| crystal | space group | system | method | remark | result |
|---|---|---|---|---|---|
| Ca3TlN | Pm-3m, #221 | neutral Ca vacancy defect (v_Ca), supercell size: 40 atoms, reference: pure elements | DFT-HSE06 | doubtful: it includes the strain energy of another functional's geometry | defect formation energy 2.8 eV |
| tetragonal Mg$_2$RuPt$_9$ | P4/mmm | gold substitutional on platinum (site 3 of 4), 1 of 18 replaced | DFT-HSE06 | - | density of states within about 0.4 eV of the Fermi level 0.581 states/eV per atom |
| monoclinic Co$_2$Pt$_2$NiAl | C2/m | (010) slab, film 3.7 angstroms in thickness | DFT-PBEsol | - | theoretical band gap 0.0 eV |
| GeSi2 | Pmna | B substituting for Si (next to 4 Si), 1 in 16 | SOGGA | - | substitution energy 0.6 eV |
| LaY4Ag | P4/mmm | - | DFT-r2SCAN | - | lattice constant a 3.611 Å; lattice constant c 14.27 Å; density 5.378 g/cm³; mean distance to the nearest neighbour 3.377 Å; shortest distance between two atoms 3.144 Å |
| orthorhombic Hf$_2$Cu$_3$Ga | Fmmm | - | r²SCAN+SOC | doubtful: it includes the strain energy of another functional's geometry | energy of formation -0.3 eV per atom |
| trigonal CoAl$_5$ | P-3m1 | germanium substitutional on aluminum (site 2 of 3), 1 of 20 replaced | DFT-HSE06 | doubtful: the run may have ended in a false, metastable or unconverged electronic or spin state | spin polarisation near the Fermi level -9.19 %; net spin moment of the cell 4.474 μB; largest spin moment on one atom 1.442 μB |
| trigonal W$_2$Mo$_2$STe$_7$ | P3m1 | chromium substitutional on tungsten (next to 6 Te), 1 of 6 replaced | rVV10 | - | substitution energy 0.0 eV |
| Ru3RhPt | P3m1 | - | rMS-RPBEl | - | density of states within about 0.4 eV of the Fermi level 1.057 states/eV per atom |
| CdSn2Te3 | I4/mmm | Ge substituting for Sn, 1 in 10 | DFT-r2SCAN | - | lattice constant a 4.427 Å; lattice constant c 18.67 Å; mean distance from the doped site to its 6 nearest neighbours 3.040 Å; change in volume per atom -1.189 % |
| rhombohedral Hf$_2$Zr$_3$C$_2$N$_3$ | R3m | fluorine substitutional on carbon (next to 3 Hf and 3 Zr), 1 of 8 replaced | vdW-DF-cx | - | density of states within about 0.4 eV of the Fermi level 0.285 states/eV per atom |
| Y2GeMoO8 | I-4 | Ga substituting for Ge, 1 in 4 | DFT (LDA) | - | net spin moment of the cell 1 μB; largest spin moment on one atom 0.133 μB |